First-principles data

| Compound | System | Method | Remark | Activation energy for reaction out of the adsorbed state from the Arrhenius equation at 250 °C [eV] | log10 of the surface reaction rate constant relative to the adsorbed state, k in s⁻¹, T = 250 °C | log10(k_−1/s⁻¹) for the reverse step at 250 °C | Arrhenius activation energy for desorption of the gaseous product at 250 °C [eV] | log10 of the first-order rate constant for desorption of the gaseous product in s⁻¹ at 250 °C | log10 of the reactive uptake coefficient at 250 °C |
|---|---|---|---|---|---|---|---|---|---|
| amorphous SiO₂ with 4.1×10¹⁴ OH/cm² | reaction O-H* + RuCp2 → O-Ru(C5H5)* + CpH (RuCp2 = bis(cyclopentadienyl)ruthenium) at a full inhibitor layer of bis(dimethylamino)dimethylsilane (bound by SiMe2(NMe2)2 + H* → SiC4H12N* + C2H7N; 2.1 per nm²), less one molecule per cell,, supercell area 1.45 nm², p_gas = 10 Pa | transition-state theory on rev-vdW-DF2//r²SCAN+rVV10 | not checked against measurements; one patch of a glass that a learned potential made; the reference layer relaxed to a lower form; the slab has a lower form; with estimated vibrations | 2.28 | -10.4 | 5.1 | 1.08 | 7.6 | -21.8 |